(0001)-oriented β-Si3N4 with 6.0 NH2 and 6.0 NH surface species per nm², band of the antisymmetric N-H stretch of weakly hydrogen-bonded NH2 bonded to Si (2 modes per cell) at the reacting site before the step N-H* + SiMe3Cl → N-SiMe3* + HCl, 1.5 nm² cell / rev-vdW-DF2 / mean length of the stretching bonds: 1.021 Å
amorphous SiO2 with 2.1 OSiMe3/nm² and 2.1 OH/nm², band of the antisymmetric Si-O stretch of O bonded to two Si (the 3rd highest in wavenumber of 3 such; one mode per cell), 1.5 nm² cell / DFT (PBEsol) (remark: one small patch, and a learned potential made the glass) / mean length of the stretching bonds: 1.644 Å